Calculated properties

We ran HSE06 on r²SCAN geometries on a Zn atom (bonded to 4 O; 3.55 Å from the defect) at an O vacancy (charge +2; the missing O was bonded to 1 In, 1 Ga and 1 Zn; nearest metals Zn at 2.2 Å, Ga at 2.5 Å, In at 2.7 Å, Ga at 3.2 Å and In at 3.4 Å) in melt-quenched amorphous InGaZnO4 (quench rate 3 K/ps) (remark: such values missed their lab check; a learned potential made the glass) and found that its quadrupole coupling C_Q of ⁶⁷Zn is 41.8 MHz.